DFT results

| Crystal | Symmetry | Theory | Result |
|---|---|---|---|
| FeGeOSe | Pca21 | r2SCAN+rVV10 shifted to the HSE06 gap | computed onset above band gap 0.21 eV; onset of direct absorption at 10 per μm 2.06 eV; direct absorption at 589 nm 10 per μm; efficiency of an ideal solar cell 0.5 μm thick by direct absorption 21.1 % |
| Rh2CrSi | Cmcm, #63 | DFT (r2SCAN) | plasma frequency 2.48 eV; rms Fermi velocity 2.65 ×10⁵ m/s; resistivity times mean free path 22.9 ×10⁻¹⁶ Ω m²; lowest plasma frequency 2.00 eV; highest plasma frequency 2.79 eV; resistivity times mean free path along best axis 18.4 ×10⁻¹⁶ Ω m² |